Calculated properties

HSE06 on r²SCAN geometries predicts that an H atom (neighbours Zn at 1.70 Å (which has 4 O), Zn at 1.86 Å (4 O); nearest O at 2.69 and 2.71 Å) at an O vacancy holding one H (charge 0; as H on metal; the missing O was bonded to 1 In, 1 Ga and 2 Zn; nearest metals Zn at 2.0 Å, Zn at 2.0 Å, Ga at 2.5 Å, In at 2.6 Å and Ga at 3.3 Å) in a-InGaZnO4 (remark: not checked against measurements; a learned potential made the glass; this form is never the stable one in HSE06) has an isotropic ¹H hyperfine coupling of 5.0 MHz, a principal ¹H hyperfine value (smallest in size) of 4.0 MHz, a principal ¹H hyperfine value (middle in size) of 4.2 MHz and a principal ¹H hyperfine value (largest in size) of 6.7 MHz.
HSE06 on r²SCAN geometries gives an H that isn't a hydroxyl's at an O vacancy holding one H (charge 0; with one electron trapped on metals) in a-In–Ga–Zn–O with cation ratio In:Ga:Zn = 5:1:6 (remark: not checked against measurements; a learned potential made the glass; such forms are almost never the stable ones; most sites may ionize in a larger cell; some sites aren't minima in HSE06; some sites have a separate and much higher structure than the next lower charge's) an isotropic ¹H hyperfine coupling (mean over 14 sites) of 75 MHz, an isotropic ¹H hyperfine coupling (lowest of 14 sites) of 6.0 MHz, an isotropic ¹H hyperfine coupling (highest of 14 sites) of 322 MHz, a scatter (1σ) of the isotropic ¹H hyperfine coupling (over 14 sites) of 80 MHz, an isotropic ¹H hyperfine coupling (mean over the 3 sites where it's bonded to 1 In and 1 Zn) of 59 MHz and an isotropic ¹H hyperfine coupling (mean over the 3 sites where it's bonded to 2 Zn) of 55 MHz.
r²SCAN gives an H that isn't a hydroxyl's at an O vacancy holding one H (charge 0; with one electron trapped on metals) in amorphous In-Ga oxide (In:Ga = 2:1) (remark: not checked against measurements; a learned potential made the glass; such forms are almost never the stable ones; most sites may ionize in a larger cell; some sites aren't minima in HSE06; some sites have a separate and much higher structure than the next lower charge's) an isotropic ¹H hyperfine coupling (mean over 6 sites) of 52 MHz, an isotropic ¹H hyperfine coupling (lowest of 6 sites) of 25 MHz, an isotropic ¹H hyperfine coupling (highest of 6 sites) of 108 MHz and a scatter (1σ) of the isotropic ¹H hyperfine coupling (over 6 sites) of 36 MHz.
r²SCAN gives an H atom (neighbours Ga at 1.68 Å (which has 2 O), Zn at 1.91 Å (4 O); nearest O at 2.64 and 2.94 Å) at an O vacancy holding one H (charge 0; as H on metal; the missing O was bonded to 1 In, 1 Ga and 1 Zn; nearest metals Ga at 2.1 Å, Zn at 2.2 Å, In at 2.5 Å, Zn at 3.0 Å and Zn at 3.5 Å) in a-In–Ga–Zn–O with cation ratio In:Ga:Zn = 4:2:3 (remark: not checked against measurements; a learned potential made the glass; it may ionize in a larger cell; this form is never the stable one in HSE06) an isotropic ¹H hyperfine coupling of 98 MHz, a principal ¹H hyperfine value (smallest in size) of 94.0 MHz, a principal ¹H hyperfine value (middle in size) of 96.0 MHz and a principal ¹H hyperfine value (largest in size) of 104 MHz.
LAK on r²SCAN geometries gives an H atom (neighbours Zn at 1.57 Å (which has 3 O), In at 1.95 Å (4 O); nearest O at 2.34 and 2.54 Å) at an O vacancy with one H 3.6 Å away (charge 0; as H on metal; the missing O was bonded to 2 In and 2 Zn; the metals nearest to the vacant site are In at 1.9 Å, In at 2.2 Å, Zn at 2.3 Å, Zn at 2.5 Å and In at 3.5 Å) in a-In–Ga–Zn–O with cation ratio In:Ga:Zn = 1:1:4 (remark: not checked against measurements; a learned potential made the glass; it may ionize in a larger cell; this form is never the stable one in HSE06) an isotropic ¹H hyperfine coupling of 4.6 MHz, a principal ¹H hyperfine value (smallest in size) of 3.2 MHz, a principal ¹H hyperfine value (middle in size) of 3.9 MHz and a principal ¹H hyperfine value (largest in size) of 6.8 MHz.
HSE06 on r²SCAN geometries predicts that an H atom (neighbours In at 1.89 Å (which has 4 O), In at 1.91 Å (5 O); nearest O at 2.33 and 2.35 Å) at an O vacancy with one H 3.6 Å away (charge 0; as H on metal; the missing O was bonded to 3 In and 1 Ga; the metals nearest to the vacant site are Zn at 1.7 Å, Ga at 1.8 Å, In at 2.5 Å, Zn at 2.9 Å and Zn at 3.5 Å) in amorphous In-Ga-Zn oxide (In:Ga:Zn = 3:1:2) (remark: not checked against measurements; a learned potential made the glass; this form is never the stable one in HSE06) has an isotropic ¹H hyperfine coupling of 17.2 MHz, a principal ¹H hyperfine value (smallest in size) of 16.4 MHz, a principal ¹H hyperfine value (middle in size) of 16.6 MHz and a principal ¹H hyperfine value (largest in size) of 18.5 MHz.
r²SCAN gives an H atom (no metal; nearest O at 2.62 and 2.70 Å; H at 0.746 Å) at an O vacancy with two H 2.3 and 2.4 Å away (charge +1; as H2; the missing O was bonded to 3 Ga; the metals nearest to the vacant site are Ga at 1.7 Å, Ga at 2.6 Å, Ga at 2.8 Å, Ga at 2.9 Å and Ga at 3.4 Å) in amorphous gallium zinc oxide with an atomic Ga:Zn ratio of 5:1 (remark: not checked against measurements; a learned potential made the glass; this form is never the stable one in HSE06) an isotropic ¹H hyperfine coupling of 12 MHz, a principal ¹H hyperfine value (smallest in size) of 10.1 MHz, a principal ¹H hyperfine value (middle in size) of 10.8 MHz and a principal ¹H hyperfine value (largest in size) of 15.0 MHz.
LAK on r²SCAN geometries predicts that an H atom (neighbours Ga at 1.62 Å (which has 3 O), Ga at 1.75 Å (4 O); nearest O at 2.53 and 2.58 Å) at an O vacancy with one H 3.6 Å away (charge 0; as H on metal; the missing O was bonded to 2 Ga and 1 Zn; the metals nearest to the vacant site are Ga at 1.6 Å, Ga at 1.8 Å, Zn at 2.1 Å, Ga at 3.2 Å and Ga at 3.3 Å) in amorphous Ga-Zn oxide (Ga:Zn = 2:1) (remark: not checked against measurements; a learned potential made the glass; this form is never the stable one in HSE06) has an isotropic ¹H hyperfine coupling of 1.1 MHz, a principal ¹H hyperfine value (smallest in size) of 0.2 MHz, a principal ¹H hyperfine value (middle in size) of 0.6 MHz and a principal ¹H hyperfine value (largest in size) of 2.6 MHz.